Crystal & Space group & System & Functional & Calculated energy band gap [eV] \\
\hline
C$_{27}$H$_{22}$N$_2$O & #2 & P = 1 GPa & DD-r²SCANH & 3.35 \\